{"formula": "bare (100)-oriented silicon surface with asymmetric dimers in a primitive (2×2) pattern", "case": "C atom (bonded to 3 H and C; one of 2 alike) of intact adsorbed acetone, surface coverage 0.85 nm⁻²", "xc": "r2SCAN ΔSCF on r2SCAN+rVV10 geometries", "BE(C 1s) relative to E_vac of the surface prior to adsorption (single-line experimental calibration) [eV]": 289.46}
{"formula": "O-site N dopant in a-InGaZnO4 (3 K/ps quench)", "case": "O site, original bond lengths Ga–O 1.85 Å, Zn–O 1.96 Å, In–O 2.16 and 2.38 Å", "xc": "r²SCAN", "remark": "a learned potential made the glass; not checked against measurements, and a related check on crystals missed; one site in one model", "energy of the oxygen vacancy filling reaction with half a molecule of N2 (defect charge 0 unfilled and -1 filled, Fermi level at the conduction band minimum, negative if favoured) [eV]": -0.34, "energy of the oxygen vacancy filling reaction with half a molecule of N2 (defect charge +2 unfilled and -1 filled, Fermi level at the conduction band minimum, negative if favoured) [eV]": -1.59}
{"formula": "a-In-Ga-Zn-O (In:Ga:Zn = 4:1:1) containing an O_i defect", "case": "where, in charge state 0, a peroxide bond joins an O bound to Zn (2.01 Å) and In (2.21, 2.65 Å) with an O bound to In (2.20, 2.26 Å), EF at the conduction band bottom, referenced to half the energy of O2", "xc": "r²SCAN", "remark": "a learned potential made the glass; not checked against measurements, and a related check on crystals missed; one site in one model; includes a lasting rearrangement of the glass", "formation energy in charge state 0 [eV]": 0.10}
{"formula": "clean Ru(0001) surface", "case": "reaction C3H7ClSi* → C3H7* + ClSi* at a full inhibitor layer of trichloro(propyl)silane (bound by Si(nPr)Cl3 → SiC3H7Cl* + 2 Cl*; 1.3 per nm²), A = 1.57 nm² per cell", "xc": "transition-state theory on rev-vdW-DF2//r2SCAN+rVV10", "remark": "r2SCAN+rVV10 missed its lab check on layers' densities and losses; a higher saddle may lie on the way; an unconfirmed saddle; with estimated vibrations", "Arrhenius activation energy of the forward reaction at 250 °C [eV]": 0.73, "log10(kf/s⁻¹) at 250 °C": 6.4, "log10 of the forward turnover frequency in s⁻¹ at 250 °C, neglecting the reverse reaction": 6.4}
{"formula": "dissociative electron attachment to gas-phase MoO2Cl(NH2) forming NH2⁻ and MoO2Cl", "xc": "ωB97M-V//ωB97X-D3(BJ)", "remark": "not checked against measurements", "thermochemical threshold at 0 K [eV]": 3.18}
{"formula": "zinc blende Si0.5Ge0.5", "case": "B interstitial (B_i), an ordered alloy, charge +1, C3v symmetry, local vibrational mode: the 2nd highest of 3 found about its light atoms, mostly of atoms other than the defect's B, in a phonon gap", "xc": "r²SCAN", "remark": "its lab check passed, but had no case like this; the structure may be metastable in r2SCAN; further local modes may be missing", "harmonic wavenumber ν̃ [cm^-1]": 278, "ω_harm (64-site cell, 1 k-point) [cm^-1]": 280, "harmonic local-mode frequency with boron-10 substituted for the defect's boron-11 atom [cm^-1]": 279, "harmonic LVM frequency ω with one ³⁰Si instead of ²⁸Si at a distance of 2.02 Å from the defect B atom [cm^-1]": 273}
{"formula": "beta-Si3N4", "sg": "P63/m", "case": "Sb on N's site, charge -1, spin 1/2, on the N site with 3 Si at a mean 1.74 Å, about Cs symmetry, nucleus: Si with 4 N at 1.68 to 1.75 Å, 3.1 Å from the atom with the most spin, mean of 2 alike", "xc": "DD-PBE0 on HSE06 geometries", "remark": "this charge is never the stable one; the isotropic part lacks core polarization", "isotropic part of the ²⁹Si hyperfine tensor [MHz]": -103, "²⁹Si dipolar hyperfine coupling T (A∥ = a_iso + 2T) [MHz]": -5.65}
{"formula": "gas-phase reaction Mo(CH2CHCH2)Cp(CO)2 → MoCp(CO)2 + CH2CHCH2", "xc": "r2SCAN+rVV10//PBE0-D3(BJ)", "remark": "not checked against measurements; a ground state's spin is unsure", "heat of reaction, ΔH, at 298 K [kJ/mol]": 319.8}
{"formula": "monoclinic HfO2", "sg": "P21/c", "case": "Ce on Hf's site", "xc": "r2SCAN with HSE06 band edges", "remark": "a further charge may be stable; not checked against measurements", "maximum stable charge state [e]": 0.00, "lowest stable charge state [e]": -1}
{"formula": "surface step CH3C* + O* → CH2C* + OH* on the (110) face of molybdenum", "xc": "harmonic transition-state theory on RPBE//rev-vdW-DF2", "lg(kf/s⁻¹) at 200 °C, site-normalised, unit coverages": -4.9, "lg(kf/s⁻¹) at 300 °C, site-normalised, unit coverages": -1.9, "lg(kf/s⁻¹) at 400 °C, site-normalised, unit coverages": 0.2, "common logarithm of the rate constant of the back reaction in s⁻¹ per site, at 300 °C and unit coverages": 8.9}
{"formula": "Mg:HfO2 in the antipolar Pbca phase, 3.12 cation% Mg, with compensating V_O on 1.56% of O sites", "case": "+1% biaxial strain relative to the polar phase's (001) plane, lowest-energy orientation for this phase, one Hf31MgO63 SQS cell", "xc": "r2SCAN+rVV10", "remark": "not checked against measurements", "smallest of the three pseudocubic lattice parameters [Å]": 4.961, "intermediate pseudocubic lattice parameter [Å]": 5.065, "longest edge of the pseudocubic cell [Å]": 5.275}
{"formula": "amorphous SiO2 surface with OH at an areal density of 4.1 nm⁻²", "case": "Cl atom (in ClSi; bonded to Si) of the adsorbed product of the step O-H* + (O)2SiCl2* → (O)3SiCl* + HCl (earlier: SiCl4 binds at O-H and loses Cl as HCl, then the grafted group loses Cl as HCl to another O-H), surface coverage 0.69 nm⁻²", "xc": "r2SCAN on r2SCAN+rVV10 geometries", "remark": "one small patch, and a learned potential made the glass; the surface is metastable, as it has a lower form; the product may have lower forms", "initial-state Bader charge of Cl (no core hole) [e]": -0.76, "Q_Bader of Cl (final state, incl. core-hole charge) [e]": 0.05, "ΔN_Bader of the adsorbate (core-hole state minus ground state, overestimates charge transfer)": 0.19}
{"formula": "gas-phase dissociative electron attachment e⁻ + SnCl(OEt) → SnCl⁻ + OEt", "xc": "B2GP-PLYP-D3(BJ)//ωB97X-D3(BJ)", "remark": "not checked against measurements; a structure keeps a stray imaginary mode", "thermochemical threshold at 0 K [eV]": 2.22}
{"formula": "amorphous Si2N2O with 1.7 NH2, 3.4 OH and 3.4 NH per nm²", "case": "reaction N-H* + SiCl4 → N-SiCl3* + HCl, 1.18 nm² cell", "xc": "ωB97M-V//r2SCAN+rVV10", "remark": "r2SCAN+rVV10 missed its lab check on barriers; its edge-sharing tetrahedra may be unusually reactive; one patch of a glass that a learned potential made; the slab has a lower form", "ETS − EIS, with the adsorbed state as initial state (IS) [eV]": 0.69, "saddle-point energy relative to the isolated reactants [eV]": 0.19}
{"formula": "gaseous InMe(NH2)2", "case": "name: diamido(methyl)indium", "xc": "ωB97M-V//ωB97X-D3(BJ)", "remark": "not checked against measurements", "VIE [eV]": 8.79, "adiabatic electron affinity (AEA) [eV]": 0.26, "anion VDE [eV]": 1.08}
{"formula": "I atom loss from gaseous AsO2I to form AsO2", "xc": "CCSD(T)//ωB97X-D3(BJ)", "remark": "not checked against measurements", "energy required to break the bond at T = 0 K [eV]": 1.56}